Y2Pt2Bi (P4/mbm) / DFT (r2SCAN) / heat of formation: -1.16 eV per atom
AsO2 (C2/c) / DFT (r2SCAN) / heat of formation: -1.14 eV per atom [measured: As2O4 (phase not stated): formation enthalpy -734.8 kJ/mol (298 K)]
Mg5Ag6Al (Immm) / DFT (r2SCAN) / heat of formation: -0.20 eV per atom
C6H18Cl4P2Si (P21/c) / r2SCAN+rVV10 / heat of formation: -0.43 eV per atom
CeMoF6 (P312) / r2SCAN+U / heat of formation: -3.56 eV per atom
PdRb2Rh2S4 (Fmmm) / DFT (r2SCAN) / heat of formation: -0.82 eV per atom
C12H18MnO14S2 (P-1) / r2SCAN+U+rVV10 / heat of formation: -0.80 eV per atom
Cs2CuI3Br (Immm) / r2SCAN+rVV10 / heat of formation: -1.13 eV per atom
Au3Ga4La2Rh (P-4m2) / DFT (r2SCAN) / heat of formation: -0.77 eV per atom
As2HfY (R-3m) / DFT (r2SCAN) / heat of formation: -1.47 eV per atom
Ga5Ge2Y4 (P2/m) / DFT (r2SCAN) / heat of formation: -0.71 eV per atom
AsCaIO2 (P21/m) / DFT (r2SCAN) / heat of formation: -1.89 eV per atom
Bi2Hf2Ni4Sb2Zr (I-42m) / DFT (r2SCAN) / heat of formation: -0.53 eV per atom
Ba2GeTeSe5 (Cmc21) / r2SCAN+rVV10 / heat of formation: -1.17 eV per atom
B8Rh18Zn11 (P4/mbm) / DFT (r2SCAN) / heat of formation: -0.47 eV per atom
CaS4Sn2Sr (P2/m) / r2SCAN+rVV10 / heat of formation: -1.40 eV per atom